DFT results

[r²SCAN+rVV10] initially bare amorphous HfO2 surface at an adsorbed HF coverage of 7.5 nm⁻², in-plane supercell area: 1.20 nm2 (remark: a rebuilt layer, which a real surface needn't reach; one patch of a glass that a learned potential made): vacuum potential energy step change from the unmodified surface, relative to the deep-slab potential = 0.39 eV